According to r²SCAN, trigonal Mo₂InCsO₈ [P3̄m1, #164] (remark: doubtful) has a harmonic mean of the directional hole effective masses of 3.403 m_e.
According to GGA-PBE, tetragonal Ti₂LaNaO₆ [P4/mmm, #123] (remark: doubtful) has a harmonic mean of the directional hole effective masses of 1.220 m_e.
According to PBE+D3(BJ), tetragonal ordered Sn₀.₅Si₀.₅O₂ [I4̄, #82] (remark: doubtful) has a harmonic mean of the directional hole effective masses of 4.470 m_e.
According to r²SCAN, tetragonal TaSbO₅ [I4mm, #107] (remark: doubtful) has a harmonic mean of the directional hole effective masses of 1.476 m_e.
At the AM05 level, La2YAl3O9 [P-3m1] (+0.8% uniaxial strain along [11-20]) shows a harmonic mean of the directional hole effective masses of 0.851 m_e.
At the r²SCAN+D3(BJ) level, tetragonal ordered Sr₀.₅Ca₀.₅TiO₃ [I4̄2m, #121] (applied [100]–[001] shear of +4.5%) (remark: doubtful) shows a harmonic mean of the directional hole effective masses of 2.158 m_e.
At the GGA-PBEsol level, GaAlSe3 [Cm] shows a harmonic mean of the directional hole effective masses of 0.732 m_e.
According to LDA, monoclinic ordered W₀.₅Mo₀.₅O₂ [Cm, #8] (at 1.5 GPa) has a harmonic mean of the directional hole effective masses of 0.398 m_e.
According to r²SCAN, rhombohedral Al₂BiScO₆ [R3, #146] ((0001) in-plane biaxial strain of +2%) has a harmonic mean of the directional hole effective masses of 1.630 m_e, an energy difference ΔE with respect to the unstrained lattice of 11.39 meV atom⁻¹ and an average in-plane stress (σ_xx + σ_yy)/2 (tensile > 0) of 8.881 GPa.
According to LDA, NaZnHCl2 [Pmmm] (at 15 GPa) has a harmonic mean of the directional hole effective masses of 0.957 m_e.
According to PBE+U, tetragonal ordered SrHf₀.₅Ti₀.₅O₃ [P4/mmm, #123] (under uniaxial strain of -1% in the [100] direction) (remark: doubtful) has a harmonic mean of the directional hole effective masses of 1.233 m_e.
At the r²SCAN level, orthorhombic Mn₄Li₁₂SO₁₁ [Amm2, #38] (remark: not the ground state; doubtful) shows a harmonic mean of the directional hole effective masses of 1.692 m_e.
At the r²SCAN level, orthorhombic Ti₂ZrPb₃O₉ [Cmmm, #65] (at 2.5 GPa) (remark: doubtful) shows a harmonic mean of the directional hole effective masses of 0.497 m_e.
At the LDA level, In2Ga6TeSe7 [P3m1] shows a harmonic mean of the directional hole effective masses of 0.129 m_e.
At the GGA-PBEsol level, tetragonal CuBaTeF [P4/nmm, #129] shows a harmonic mean of the directional hole effective masses of 0.474 m_e.
At the GGA-PBE level, a sheet of ordered W₀.₅Mo₀.₅SSe shows a harmonic mean of the directional hole effective masses of 0.505 m_e.
At the GLLB-SC level, a sheet of WS2 (-1% biaxial strain in its plane) shows a harmonic mean of the directional hole effective masses of 0.421 m_e.
According to GGA-PBE, antifluorite Li₂O (at 1.5 GPa) has a harmonic mean of the directional hole effective masses of 1.345 m_e.
According to r²SCAN, monoclinic GeCSi₂O₈ [C2, #5] has a harmonic mean of the directional hole effective masses of 2.594 m_e.
At the r²SCAN+rVV10 level, monoclinic SnC₃O₈ [C2, #5] (remark: doubtful) shows a harmonic mean of the directional hole effective masses of 3.663 m_e.
According to GGA-PBEsol, monoclinic ordered Mg₀.₁₂₅Hg₀.₃₇₅Zn₀.₅S [Pm, #6] has a harmonic mean of the directional hole effective masses of 0.334 m_e.
According to revTPSS, LiYSe2 [R-3m] has a harmonic mean of the directional hole effective masses of 0.609 m_e.
At the r²SCAN level, hexagonal Y₂SeTe₂ [P6̄m2, #187] shows a harmonic mean of the directional hole effective masses of 0.248 m_e.
According to RPBE, 21R-SiC [R3m] has a harmonic mean of the directional hole effective masses of 0.642 m_e. When SiC (6H, P63mc) is measured, the hole mass is 1 m_e (single overall value).